Simulation summary

Li2Ti in P6/mmm
functional: PBEsol+DMFT
largest lasting magnetic moment of any d shell in the paramagnetic regime: 0.455 μB
largest equal-time local magnetic moment of any d shell: 1.803 μB
mass enhancement factor: 1.330

MgSnSe2 in R-3m
functional: r²SCAN
remark: without LO-TO splitting
top zone-centre optical mode: 229 1/cm